Simulation summary

A surface Co atom (bonded to 7 Si, and to W of the adsorbate; 0.7 Å below the adsorbate-free surface's top heavy atom) beside intact adsorbed WOCl4 on CoSi$_{2}$(111) (bare, Si-Co-Si termination) (at a coverage of 0.91/nm²) was studied in r²SCAN+rVV10 (remark: partly dissociated, with a bond stretched by over 18%; at best metastable, as a reacted form is lower), where its minimum Co–Si bond length equals 2.20 Å, its largest bonded Co–Si distance equals 2.32 Å and its distance from surface Co to the bonded W atom of the adsorbate equals 2.72 Å.
The reaction W-O + HCl → W-Cl + H-O of one molecule with one W-O bond in a-WO$_{3}$ (minimum over the sampled bonds of this type) was studied in PBE0-D3(BJ) on r²SCAN+rVV10 geometries (remark: the same calculation in r2SCAN+rVV10 missed its lab check on reaction energies; a learned potential made the glass; its cells are open ones, with large voids; the search is unsure in glasses with a metal), where its reaction energy ΔE referenced to the isolated molecule and the bare glass, negative if favorable equals -0.96 eV.
The vacancy-H pair (Vac$_{\mathrm{O}}$–H$_{\mathrm{i}}$) in cubic yttrium oxide (#206) (charge +1, C1 symmetry, local vibrational mode: the highest of 3) was studied in r²SCAN (remark: the H fills the vacancy), where its fraction of the mode's kinetic energy localized on the defect's H atom equals 0.98 and its tilt of the defect H atom's oscillation direction away from ⟨111⟩ equals 22 deg.
Within LDA, wurtzite GaN co-doped with Be (4.17% of cation sites) and Ge (4.17% of cation sites) (σ = 0, monodomain, single SQS configuration, Ga$_{44}$Be$_{2}$Ge$_{2}$N$_{48}$) (remark: not checked against measurements) is found to have a piezoelectric constant e$_{33}$ of 0.77 C/m², a piezoelectric constant e$_{31}$ of -0.45 C/m², a piezoelectric constant e$_{15}$ of -0.30 C/m² and a thin-film piezoelectric stress constant e31,f (clamped) of -0.63 C/m².
Within r²SCAN+rVV10, an unsupported (110) nanosheet comprising 8 cationic layers of m-Hf$_{0.5}$Zr$_{0.5}$O$_{2}$ (P21/c) (alternating planes of hafnium and zirconium, uptake of 3 NH$_{3}$ per 38 Å² cell on each face) (remark: not checked against measurements; some molecules are loosely bound and turn easily; sensitive to the arrangement of H) is found to have an avg. cation Bader charge, cation layer no. 7 from higher-vacuum-level surface of 2.65 e and an avg. cation Bader charge, cation layer no. 8 from higher-vacuum-level surface of 2.62 e.
Within r²SCAN on r²SCAN+rVV10 geometries, an N atom (bonded to 3 F, and to Hf of the surface) of intact adsorbed NF3 on monoclinic HfO$_{2}$(001) after fluorination, with 7.6 F atoms/nm² in bridge sites (at a coverage of 0.95/nm²) (remark: one of several forms of this termination; the surface is metastable, as it has a lower form; at best metastable, as a reacted form is lower) is found to have a Bader atomic charge q(N) in the electronic ground state of 0.85 e.
Within RPBE, a Si dangling bond (backed by two Si and one O) near the interface of HfSiO4 on Si(001) (0.7 Å into the Si from interface 1, the upper (001) face of Si against HfSiO4, total charge 0, reaction: Si-H + HF → Si-F + H2) (remark: one path at one site in one model; not checked against measurements) is found to have an energy barrier from the initial state to the transition state of 0.40 eV, a reverse activation energy of 1.45 eV and a reaction energy ΔE$_{r}$ (E$_{FS}$ − E$_{IS}$) of -1.05 eV.
Within HSE06, In on Ga's site next to Mn on Ga's site in wurtzite GaN (P63mc) (charge -1, spin 5/2, about Cs symmetry, nucleus: Ga with 4 N at 1.89 to 1.96 Å, 3.24 Å from the atom with the most spin, mean of 2 alike) is found to have a C$_{Q}$(⁶⁹Ga) of -13.6 MHz, an EFG asymmetry (V$_{xx}$ − V$_{yy}$)/V$_{zz}$ of 0.31, a Voronoi atomic spin population ρ of 0.010 electrons, an atomic s spin population ρ$_{s}$ (PAW sphere) of 0.003 electrons, a l = 1 component of the spin population in the atom's PAW sphere of 0.003 electrons and a d-orbital spin population in the atom's PAW sphere of 0.003 electrons.
the protolytic elimination of C$_{2}$H$_{6}$ from Al(C$_{2}$H$_{5}$)$_{2}$I + HI to form Al(C$_{2}$H$_{5}$)I$_{2}$ in the gas phase was studied in CCSD(T)//ωB97X-D3(BJ), where its molar reaction enthalpy Δ$_{r}$H at T = 298 K equals -155.1 kJ mol⁻¹.
Within DD-PBE0 on HSE06 geometries, the Ag-Al pair (Ag$_{\mathrm{Zn}}$–Al$_{\mathrm{Zn}}$) in B4 zinc oxide (charge +1, spin 1/2, about C1 symmetry, nucleus: Al with 4 O at 1.75 to 1.79 Å, part of the defect, 3.46 Å from the atom with the most spin) (remark: the isotropic part lacks core polarization) is found to have a ²⁷Al Fermi contact coupling A$_{iso}$ of -0.01 MHz and a b(²⁷Al) = (A$_{∥}$ − A$_{iso}$)/2 of 0.30 MHz.
the reaction Al(CH3CH(CH2)CH3)Cl* → Al(CH3CH(CH2)CH3)* + Cl* on Al-terminated NiAl(100) was studied in r²SCAN+rVV10//rev-vdW-DF2 (remark: the same calculation in rev-vdW-DF2 missed its lab check), where its E$_{TS}$ − E$_{IS}$, with the adsorbed reactant as initial state equals 0.16 eV.
Within r²SCAN+rVV10, antipolar orthorhombic (Pbca) HfO2 with Mg on 3.12% of the cation sites and compensating vacancies on 1.56% of the O sites (clamped to the polar phase's (001) plane at +2% biaxial strain, in its own lowest orientation, one quasi-random Hf31MgO63 cell) (remark: not checked against measurements) is found to have a ΔE relative to the polar Pca2_1 film of -27.1 meV per formula unit.
Within r²SCAN, an In atom (bonded to 5 O; 2.22 Å from the defect) at an O vacancy (charge +2; the missing O was bonded to 3 In; nearest metals In at 2.2 Å, In at 2.3 Å, In at 2.4 Å, In at 3.1 Å and In at 3.2 Å) in amorphous In$_{2}$O$_{3}$ (remark: not checked against measurements; a learned potential made the glass; without the cell's charged background, about 0.2 eV higher per unit of positive charge; with the core hole its sign may differ) is found to have an initial-state chemical shift of the In 1s binding energy from its mean in the defect-free film of 0.29 eV and an In 1s binding energy shift in the initial-state approximation, relative to the same atom without the defect of 0.43 eV.
A surface Ta atom (bonded to H and 10 Ta, and to C of the adsorbate; 0.1 Å above the adsorbate-free surface's top heavy atom; one of 2 alike) beside reacted C2H4 (split into C2H2 (on Ta) and 2 × H (on Ta)) on Ta(110) (clean surface) (at a coverage of 0.81/nm²) was studied in PBEsol ΔSCF on r²SCAN+rVV10 geometries (remark: other products may be lower), where its BE(Ta 4f7/2) relative to the Fermi edge with single-line experimental calibration equals 22.13 eV and its ΔBE(Ta 4f7/2) vs. the substrate peak equals 0.57 eV.
An ordered monolayer of the amine C6H7N (R-NH2 → RNH2*, R = phenyl) on unmodified palladium (111) (Γ = 5.09 molecules nm⁻², 2/cell) was studied in optB88-vdW on rev-vdW-DF2 geometries (remark: not checked against measurements; r2SCAN+rVV10's magnetism here may be an artefact; not every molecule is bonded to the surface; without spin, though the layer may be magnetic), where its monolayer formation energy per molecule from the uncoated substrate and the vapor (negative values favorable) equals -1.13 eV.
Within CCSD(T)//ωB97X-D3(BJ), the gas-phase dissociation Ni(MeCp)F → Ni(MeCp) + F (remark: not checked against measurements) is found to have a bond cleavage energy at 0 K of 5.29 eV.
perovskite BaZrO$_{3}$ with 2 N substituting for O and 1 O vacancy per 8 formula units (lowest in energy of the configurations tested, no applied stress, space group Pm, referred to pseudocubic axes a ≤ b ≤ c) was studied in r²SCAN+rVV10 (remark: not checked against measurements), where its unit-cell dimension a equals 4.194 Å, its b equals 4.196 Å, its unit cell parameter c equals 4.214 Å, its volume per formula unit equals 74.16 Å^3, its avg. ∠M–X–M (X = anion linking MX₆ octahedra) equals 173.3 deg and its max. cell-angle deviation from 90° equals 0.1 deg.
Within optB88-vdW on rev-vdW-DF2 geometries, an ordered monolayer of the thiol C10H5F17S (R-SH → RS* + ½ H2, R = 1H,1H,2H,2H-perfluorodecyl) on clean θ-TaN(0001) (Ta-terminated) (Γ = 2.69 molecules nm⁻², 1/cell) (remark: this kind of calculation missed its lab check; such changes were mostly too negative; noisy by about 0.05 eV) is found to have a change in work function after coating (Δφ) of -0.75 eV.
the surface reaction CH$_{3}$CHCH$_{2}$* → CH$_{2}$CHCH$_{2}$* + H* over IrSi(011), Si-terminated, axes b < a < c, with a preadsorbed Si density of 15.3 per nm² (slab area 1.57 × 10⁻¹⁴ cm² per cell) was studied in RPBE//rev-vdW-DF2 (remark: the surface itself rearranges; an adsorbed state may be short-lived; the barrier may be too high, as the path starts above the reactants' lowest state; the layer is metastable), where its reverse barrier height, E$_{b}$,rev, from products at infinite separation on the surface equals 1.37 eV.
InGaZnO4 (R3m) with Ce on 11.1% of the In sites (1.4×10²¹ cm⁻³) (crystal with Ga and Zn in separate layers, periodic array of neutral dopants, at the undoped r2SCAN lattice, no spin-orbit coupling) was studied in TASK on r²SCAN geometries (remark: not checked against measurements; one dopant per cell can't show mixed charge states; dopant states pin the Fermi level, so the carrier count is an estimate), where its free-electron density normalized to the dopant density (n/N$_{dop}$) equals 0.31.
Within r²SCAN, the 10 O atoms (those within 4 Å of the defect) at an O vacancy holding one H (charge +1; as H on metal; the missing O was bonded to 2 Ga and 1 Zn; nearest metals Ga at 1.7 Å, Zn at 2.0 Å, Ga at 2.5 Å, Ga at 2.8 Å and Ga at 3.2 Å) in amorphous GaZnO_x (Ga/Zn = 5/1) (remark: not checked against measurements; a learned potential made the glass; without the cell's charged background, about 0.2 eV higher per unit of positive charge) is found to have an average defect-induced change in the initial-state O 1s binding energy of the same atoms of 0.14 eV.
an extra Al atom in amorphous GeSe2 (charge +3, Fermi level at mid-gap, mean over cells' lowest sites) was studied in HSE06 on r²SCAN geometries (remark: not checked against measurements; a learned potential made the glass; the guest binds to a flaw of the glass in some cells), where its E$_{sol}$ (ref. free Al atom) equals -3.01 eV.
Within HSE06-D3(BJ)//r²SCAN+rVV10, the etch step (*O)3Si(CH3) + HF(g) + H2O(g) → (*O)3SiF + CH4(g) + H2O(g) (HF replacing CH3, with H2O as the proton's relay) on α-cristobalite SiO$_{2}$(101) with 4.9 × 10¹⁴ Si-CH$_{3}$ cm⁻² (simulation box with 1.63 nm² in-plane area) is found to have a lowest unoccupied energy level of the slab relative to vacuum after the reaction step and removal of any gaseous product of -0.78 eV.
zinc-blende-type Al$_{0.75}$Sc$_{0.25}$N alloyed with Mg and Zr at cation fractions of 4.17% and 4.17%, respectively (fully relaxed Al$_{32}$Sc$_{12}$Zr$_{2}$Mg$_{2}$N$_{48}$ supercell, one special quasi-random structure) was studied in r²SCAN (remark: not checked against measurements), where its energy referenced to the wurtzite polymorph equals 115.0 meV per formula unit.
Within HSE06, Cd on Ga's site in β-Ga2O3 (C2/m) (charge 0, spin 1/2, on the Ga site with 6 O at a mean 2.00 Å, about C1 symmetry, nucleus: O with 2 Ga at 1.88 to 2.02 Å and 1 Cd at 2.17 Å, with the most spin) is found to have a l = 1 component of the spin population in the atom's PAW sphere of 0.441 electrons.
the reaction RuCl2(CO)3* → RuCl2(CO)2* + CO* on Ru(0001) precovered with 7.9 CO per nm² (1.02 nm² cell) was studied in harmonic transition-state theory on optB88-vdW//rev-vdW-DF2 (remark: the same calculation in rev-vdW-DF2 missed its lab check on clean surfaces' barriers; may be too fast, as any rise to the separated fragments isn't counted), where its 200 °C forward rate constant, log10(k/s⁻¹) equals 7.5, its 300 °C forward rate constant, log10(k/s⁻¹) equals 8.4, its 400 °C forward rate constant, log10(k/s⁻¹) equals 9.0 and its log10 of the reactive sticking probability at 300 °C, assuming no blocking by the layer equals 0.0.
substitutional Cu on the Si site at the Si-terminated CoSi$_{2}$(111)/Ru(0001) coincidence interface (interfacial solute density of one atom per 0.86 nm², 7:13 surface cells in coincidence at 5.2°, ruthenium layer strained by 2% and 2%) was studied in RPBE (remark: not checked against measurements; an idealized interface, with no sites tried inside the Ru), where its min E$_{seg}$ vs. substitutional solute in bulk CoSi$_{2}$ (E$_{seg}$ < 0: segregation favored) equals -0.41 eV.
the V_P-F complex near the interface of Al$_{2}$O$_{3}$ on In-terminated InP(001) (depth 2.0 Å in InP from interface 1, upper cation-terminated InP(001)/Al$_{2}$O$_{3}$ interface) was studied in HSE06 (remark: one site in one model; includes a wider rearrangement of the stack; its depth differs with its charge; not checked against measurements), where its final-minus-initial energy of the passivation reaction, exchanging atoms with molecular F$_{2}$, at E$_{F}$ = E$_{v}$ + E$_{g}$/2 of InP equals -3.95 eV and its ΔE$_{pass}$ for HF → 1/2 H$_{2}$ passivation (exothermic < 0), E$_{F}$ at midgap of InP equals -1.05 eV.
the reaction CH3CH2OH* → CH3CH2O* + H* on Ir(111) precovered with 7.8 CO per nm² (1.03 nm² cell) was studied in RPBE//rev-vdW-DF2 (remark: not checked against measurements; the layer rearranges into a higher form than its reference, and a lower one may exist), where its reaction energy for separately adsorbed reactants and products equals 0.44 eV.
the reaction Cu(hfac)(cod)* → Cu(cyclo[CH$_{2}$CH$_{2}$CHCHCH$_{2}$CHCHCH])(hfac)* + H* on Al-terminated θ-CuAl$_{2}$(001) precovered with 3.8 CH$_{3}$ per nm² (1.83 nm² cell, cod: 1,5-cyclooctadiene, hfac: hexafluoroacetylacetonate) was studied in RPBE//rev-vdW-DF2 (remark: the surface itself rearranges; the search may have missed a lower arrangement of the layer; the clean surface's value is doubtful), where its difference in gas-referenced transition-state energy between the covered and clean surfaces (covered − clean) equals 1.20 eV.
Within r²SCAN with HSE06 band edges, a Sc substitutional on Zn (Sc$_{\mathrm{Zn}}$) in Zn$_{7}$MgSe$_{8}$ (#216) (ordered alloy, 4b site with 4 Se nearest neighbors at an average distance of 2.47 Å, under the growth conditions most favorable for the defect, Δμ_Sc = -2.4 eV and Δμ_Zn = 0 eV relative to the elemental phases) (remark: not checked against measurements) is found to have a formation energy (charge +1, Fermi level at VBM) of -0.69 eV, a formation energy (charge -1, Fermi level at VBM) of 4.79 eV and a formation energy (E$_{F}$ = E$_{g}$/2) of 0.56 eV.
An O atom (bonded to 2 Ga and 1 Zn at 1.79 to 2.01 Å) in amorphous GaZnO_x (Ga/Zn = 2/1) (melt-quench model no. 7, without defects) was studied in r²SCAN (remark: such values missed their lab check; a learned potential made the glass), where its ¹⁷O quadrupole coupling constant (C_Q) equals -4.41 MHz and its electric-field-gradient (EFG) asymmetry η equals 0.42.